Formula; System; Theory; Result
Si0.5Ge0.5(100)-(2×1), with one H on each dimer atom; recoil ejection of SiH from the surface, kick along the outward normal to the group SiH as a whole, which has 3 Si-Ge bonds to the surface and whose Si lies 1.47 Å below the highest atom, 1.22 nm² cell at 0 K, one trajectory after a recoil of 8.318 eV; r2SCAN molecular dynamics; "vertical displacement of SiH at 86.1 fs 3.53 Å; vertical displacement of SiH at 107.34 fs 4.00 Å; vertical displacement of SiH at 138.43 fs 4.52 Å"
Si(100)-(2×1) surface with all dimers doubly occupied by H (one per dimer atom); recoil ejection of SiH from the surface, kick 25° from the outward normal at a random open azimuth to the group SiH as a whole, which has 3 Si-Si bonds to the surface and whose Si lies 1.39 Å below the highest atom, 1.18 nm² cell at 0 K, one trajectory after a recoil of 9.44 eV; r2SCAN molecular dynamics; "vertical displacement of SiH at 124.85 fs 3.51 Å; vertical displacement of SiH at 175.49 fs 4.00 Å; vertical displacement of SiH at 232.69 fs 4.51 Å"